Simulation summary

Crystal; Space group; Case; Functional; Remark; Result
Zr2AsTe2; R-3m; -; rev-vdW-DF2; -; cell volume per atom 26 Å³ per atom
Ti(N3)Cl3; Cm; -; r2SCAN+rVV10; without LO-TO splitting; ω_max(Γ) 2208 1/cm
cubic Rh2Y; Fd-3m; -; DFT-r2SCAN; -; net magnetization 0.0 μ_B/atom
trigonal SbAsTe3; P-3m1; -; rev-vdW-DF2; -; net magnetization 0.0 μ_B/atom
tetragonal MgLi2GeS4; P-42m; gap: own, wavelength: 589, thickness: 500; r2SCAN with independent particles and r2SCAN's gap; -; IPA optical dielectric constant 3.57
SrCaN; R3m; -; r2SCAN+rVV10; -; "density ρ 2.98 g/cm^3; E_compound − E_competing phases 19 meV/atom; cohesive energy 3.79 eV/atom; total DOS at the Fermi energy 0.28 per eV per atom"
monoclinic V3Th2KO12; C2/c; -; DFT-r2SCAN; -; formation energy from the elements -3.1 eV/atom
C40 TaSi2; P6222; -; r2SCAN+rVV10; -; "electric field gradient Vzz at the Ta site 6.86 10²¹ V/m²; Ta quadrupolar asymmetry parameter ηQ 0.86; max. ν_NQR(¹⁸¹Ta) 103.73 MHz; CQ(¹⁸¹Ta) 525.50 MHz"
GaAl; C2/m; -; DFT-r2SCAN; -; cell volume per atom 20 Å³ per atom
orthorhombic Ni3Ta2S8; Pbam; -; DFT-HSE06; -; calculated band gap 1.1 eV
Y2PaBH4; R3m; -; DFT-r2SCAN; -; "density ρ 6.41 g/cm^3; cohesive energy 4.33 eV/atom; total DOS at the Fermi energy 0.336 per eV per atom"
monoclinic IrTeI; C2/m; -; r2SCAN+rVV10; -; formation energy from the elements -0.2 eV/atom
Zr5Ga3H; P63/mcm; -; DFT-r2SCAN; -; formation energy from the elements -0.6 eV/atom
trigonal Li3F2; P-3m1; -; DFT-PBE; -; cell volume per atom 11 Å³ per atom
NaLiGa4; P6/mmm; -; DFT-r2SCAN; -; "density ρ 4.48 g/cm^3; cohesive energy 2.57 eV/atom; total DOS at the Fermi energy 0.227 per eV per atom"
rock-salt LaTe; Fm-3m; -; phonons alone in r2SCAN, at 300 K; -; r2SCAN electron mean free path at room temperature 5.0 nm
Na3SbSe3; P213; -; r2SCAN, averaged at 300 K; -; direction-averaged hole mass 5.60 m_0
simmonsite AlLiNa2F6; -; -; PBE0; -; "calculated smallest valence-to-conduction band separation at the same k-point 10.55 eV; density ρ 3.05 g/cm^3"
monoclinic TcO3F; P21/c; -; r2SCAN+rVV10; -; calculated band gap 2.9 eV
cubic ordered RaSr0.5Ca0.5; F-43m; -; DFT-PBEsol; -; net magnetization 0.0 μ_B/atom
monoclinic TaHoCa2O6; P21/c; -; DFT-r2SCAN; -; formation energy from the elements -3.5 eV/atom
tetragonal CsI2F3; I4/mmm; -; r2SCAN+rVV10; -; "density ρ 4.31 g/cm^3; E_compound − E_competing phases 182 meV/atom; cohesive energy 2.62 eV/atom"
β-UCdO4; -; temperature: 300; DFT-r2SCAN; -; "highest principal lattice thermal conductivity (LTC) at room temperature from an r2SCAN phonon BTE calculation 12.60 W/mK; lowest directional κL at room temperature (r2SCAN) 5.90 W/mK; r2SCAN anisotropy ratio (max/min) of the lattice thermal conductivity κL at room temperature 2.1; isotopically pure average lattice thermal conductivity at room temperature (r2SCAN, BTE) 8.96 W/mK; r2SCAN average phonon linewidth-to-frequency ratio at room temperature 2.6 %; off-diagonal share of the lattice thermal conductivity at room temperature from r2SCAN Boltzmann transport 3 %"
tetragonal CdAuCs3H4; I4/mcm; -; r2SCAN+rVV10; -; net magnetization 0.0 μ_B/atom
trigonal CoFeRbH6; P3m1; no spin; DFT-r2SCAN; -; formation energy from the elements 0.1 eV/atom
monoclinic Ca2BaPN; Cc; -; DFT-r2SCAN; -; cell volume per atom 24 Å³ per atom
orthorhombic BiMgNa; Cmc21; -; DFT-HSE06; -; calculated smallest valence-to-conduction band separation at the same k-point 0.38 eV
CdZrO3; R3c; -; DFT-r2SCAN; -; "modulus of elasticity in shear 71 GPa; elastic modulus (E) 189 GPa"
Ba2PI; R-3m; -; DFT-r2SCAN; -; net magnetization 0.0 μ_B/atom
orthorhombic LiIO2F2; Imma; -; r2SCAN+rVV10; -; "highest Γ-point phonon frequency without LO–TO splitting 840 1/cm; dS/dΩ of the strongest Raman line within 120–400 cm⁻¹ 39.6 10⁻⁹ per cm and steradian; Raman efficiency summed over all non-longitudinal modes between 120 and 400 cm⁻¹ 175.2 10⁻⁹ per cm and steradian; fraction of the full spectrum's integrated Raman intensity due to the strongest line from 120 to 400 cm⁻¹ 2 %"
CrGe2; I4/mmm; element: Ge; PBEsol, harmonic; -; "lowest Γ-point optical phonon frequency (PBEsol, negative if imaginary) 195 1/cm; highest zone-centre vibrational frequency in PBEsol neglecting LO–TO splitting 284 1/cm; PBEsol-calculated frequency of the lowest-lying cell-doubling phonon (negative for an unstable mode) 113 1/cm; PBEsol frequency of the most unstable phonon mode (negative, or 0 if no mode is unstable) 0 1/cm; maximum phonon frequency (PBEsol) 313 1/cm; PBEsol mean phonon frequency ⟨ω⟩ 202 1/cm"
cubic CuLiO; F-43m; -; DFT-r2SCAN; -; "density ρ 4.95 g/cm^3; E_compound − E_competing phases 420 meV/atom; cohesive energy 3.65 eV/atom"